formula; symmetry; method; electron band mass [m_e]
F1 Te1 Y1; No. 186; PBEsol+D3(BJ); 0.93
Cs1 N2 P1; No. 227; DFT-PBEsol; 0.42
Lu2Sc2S4BrCl3; Fmm2; r2SCAN+D3(BJ); 1.61
F1 Li3 O4 Se1; No. 215; TASK; 1.14